Simulation summary

Task: estimate the r²SCAN+rVV10 result for ThGeSe (space group I4/mmm, tetragonal) (wavelength: 633, thickness: 10).
Answer: lowest plasma energy ħω_p over all polarisations 1.03 eV, power reflection coefficient at 633 nm 32 %, plasmonic figure of merit −ε′/ε″ at 633 nm 0.00, lightness in CIE L*a*b* colour space 65, colour coordinate a* -1 and colour coordinate b* -6

Task: estimate the r2SCAN result for BiLiTe2 (space group I4_1/amd, tetragonal).
Answer: conduction-band effective mass 0.09 m_e

Task: estimate the HSE06 result for P3N5 (space group Imm2, orthorhombic).
Answer: calculated smallest valence-to-conduction band separation at the same k-point 2.91 eV, theoretical density 3.11 g/cc and energy above the convex hull of competing phases 278 meV/atom
Experimentally, it has a density of 3.65 g/cm³ (γ).

Q: What does r2SCAN give for LiKSiF6 (space group P312, trigonal)?
A: The formation energy from the elements is -3.39 eV atom⁻¹.

Task: estimate the r²SCAN+rVV10 result for SnMgNa5Sb (space group Pmmn, orthorhombic).
Answer: atomic volume 28.1 A^3/atom

Q: What does PBEsol, quasi-harmonic to first order give for YB2C2 (space group Pbcn, orthorhombic)?
A: The average linear thermal expansion coefficient at 300 K (PBEsol) is 4.1 ×10⁻⁶ K⁻¹, the mean linear CTE (300–1000 K, PBEsol) is 5.7 ×10⁻⁶ K⁻¹, the mode-averaged Grüneisen parameter at 300 K calculated with the PBEsol functional is 0.97 and the (∂P/∂T)_V at 300 K from PBEsol is 2.04 MPa/K.

Task: estimate the r2SCAN result for InCu2La2 (space group P4/mbm, tetragonal).
Answer: total magnetic moment per atom 0.00 Bohr magnetons per atom

Task: estimate the DD-r²SCANH with spin-orbit coupling result for tetragonal MoMgSr2O6.
Answer: excess of the smallest direct bandgap over the fundamental bandgap at the DD-r2SCANH level 0.02 eV

Task: estimate the HSE06 result for NbInK2S4 (space group I-42m, tetragonal).
Answer: calculated Eg 2.05 eV

Q: What does r2SCAN give for AgCuSr (space group Imm2, orthorhombic)?
A: The total magnetic moment per atom is 0.00 Bohr magnetons per atom.

Task: estimate the r²SCAN+rVV10 result for BaPoO3 (space group Pm-3m).
Answer: formation energy from the elements -2.00 eV atom⁻¹

Q: What does r2SCAN give for Nb2SrBaO7 (space group Cmc2_1, orthorhombic)?
A: The theoretical density is 5.47 g/cc, the energy above the convex hull of competing phases is 12 meV/atom and the cohesive energy per atom is 6.51 eV atom⁻¹.

Task: estimate the PBEsol result for BaPt2 (space group Fd-3m).
Answer: logarithmic average phonon frequency ω_log 9.7 meV and product λ⟨ω²⟩ of EPC constant and mean square phonon frequency 39 meV²

Task: estimate the r²SCAN+rVV10 result for ZnCsAs (space group P6_3/mmc, hexagonal).
Answer: min. optical phonon freq. (Γ point) 44 cm^-1 and highest zone-centre phonon wavenumber with the longitudinal-optical (LO) correction 261 cm^-1

Q: What does r²SCAN+rVV10 give for AgZn2GaTe4 (space group Pmn21)?
A: The electron density-of-states effective mass is 0.11 m_e, the effective electron mass mn* in the direction of lowest mass is 0.10 m_e, the electron effective mass in the heaviest direction is 0.13 m_e, the vertical energy gap from the conduction band edge to the next band up is 0.36 eV, the valence-band DOS effective mass is 0.83 m_e and the lowest hole effective mass in any crystal direction is 0.45 m_e.

Q: What does r2SCAN give for NbLiK2O4 (space group Pca2_1, orthorhombic)?
A: The atomic volume is 16.2 A^3/atom.

Q: What does PBEsol, Reuss's bound at 300 K give for Sc2BN (space group Cmcm, orthorhombic)?
A: The PBEsol-calculated K_Reuss at 300 K is 159 GPa.

Q: What does HSE06 give for RhAlO3 (space group P6_3/mmc, hexagonal)?
A: The calculated smallest valence-to-conduction band separation at the same k-point is 3.87 eV.

Task: estimate the r2SCAN result for Rh3LuH8 (space group Pm-3m, cubic).
Answer: formation energy from the elements -0.22 eV atom⁻¹

Task: estimate the r2SCAN result for AlCsH4 (space group F-43m, cubic).
Answer: theoretical density 2.13 g/cc, energy above the convex hull of competing phases 30 meV/atom and cohesive energy per atom 2.54 eV atom⁻¹

Q: What does r²SCAN, for one domain at 0 K give for Li2CaSnS4 (space group I-42m)?
A: The magnitude of the longitudinal piezoelectric coefficient d33 along c is 0.0 pC/N.

Task: estimate the PBEsol result for Na3BO3 (space group Cmc2_1, orthorhombic).
Answer: total magnetic moment per atom 0.00 Bohr magnetons per atom

Q: What does r2SCAN give for Be8Sc3Si2P6 (space group P-3m1, trigonal)?
A: The formation energy from the elements is -0.57 eV atom⁻¹.

Q: What does r²SCAN+rVV10 give for VAgF6 (space group R-3, rhombohedral)?
A: The formation energy from the elements is -2.56 eV atom⁻¹.